Computed values

Hf2ZrTiPd4Ge8 (space group I4mm) | r2SCAN meta-GGA | DOS within ~0.4 eV of EF: 0.531 states/eV per atom | alloy formation enthalpy from the P4mm parent compounds HfTiPd2Ge4 and HfZrPd2Ge4: 6.113 meV per atom
Sc2AlSi2 (space group C2/m), gallium on the silicon site, sublattice concentration 1/12 | HISS | DOS within ~0.4 eV of EF: 0.349 states/eV per atom
Ta8Co15IrAl8 (space group F-43m) | HSE06 hybrid DFT | DOS within ~0.4 eV of EF: 0.158 states/eV per atom | near-EF spin polarization: 76.61 % | maximum site-projected spin moment: 1.452 μB
CuGe3As4 (space group Pmn21) | DFT-LDA | DOS within ~0.4 eV of EF: 0.268 states/eV per atom
Mn2FeSn (space group F-43m), neutral iron antisite on the manganese site (next to 4 Fe and 4 Mn), simulation box of 32 atoms | r2SCAN meta-GGA | DOS within ~0.4 eV of EF: 0.831 states/eV per atom | near-EF spin polarization: -53.13 % | net spin magnetisation per cell: 74.35 μB | maximum site-projected spin moment: 3.676 μB
WAs2 (space group C2/m), germanium on the arsenic site (6-fold site), sublattice concentration 1/24 | HSE06 hybrid DFT | DOS within ~0.4 eV of EF: 0.284 states/eV per atom
MgAu6Zn5 (space group C2/m), neutral interstitial carbon atom, simulation box of 24 atoms | BEEF-vdW | DOS within ~0.4 eV of EF: 0.272 states/eV per atom
Sr2Pd4ZnSi3 (space group P-4m2), gallium on the silicon site (5-fold site), x_Ga = 6.67% | HSE06 hybrid DFT | DOS within ~0.4 eV of EF: 0.359 states/eV per atom
Ti6Ga2C (space group P4/mmm) | DFT (PBEsol) | DOS within ~0.4 eV of EF: 1.013 states/eV per atom
Pd3Au2Al (space group C2/m), neutral vacancy on the aluminum sublattice, simulation box of 36 atoms | HSE12s | DOS within ~0.4 eV of EF: 0.212 states/eV per atom
ordered Hf0.25Zr0.75Zn2 (space group P3m1), neutral vacancy on the zinc sublattice (site 2 of 4), simulation box of 36 atoms | DFT (PBEsol) | DOS within ~0.4 eV of EF: 0.962 states/eV per atom
LaAu5Ga2Sn (space group P4/mmm) | r²SCAN+SOC | DOS within ~0.4 eV of EF: 0.384 states/eV per atom
Hf2Ta3Nb2C7 (space group R-3m), zirconium on the tantalum site (site 1 of 2), x_Zr = 11.1% | DFT (PBEsol) | DOS within ~0.4 eV of EF: 0.281 states/eV per atom
Ni3In (space group Pm-3m) | PBEsol+SOC | DOS within ~0.4 eV of EF: 1.199 states/eV per atom | maximum site-projected spin moment: 0.237 μB | largest single-atom μ_orb (magnitude): 0.020 μB
D022 VAl3, gold on the vanadium site, x_Au = 11.1% | HSE06 hybrid DFT (remark: doubtful: the average over energy may be far from the value at the Fermi level itself, and can even change the other way) | DOS within ~0.4 eV of EF: 0.159 states/eV per atom
Ni6AuCu2Sn3 (space group I4/mmm), neutral vacancy on the nickel sublattice (8-fold site), simulation box of 24 atoms | DFT (PBEsol) | DOS within ~0.4 eV of EF: 0.580 states/eV per atom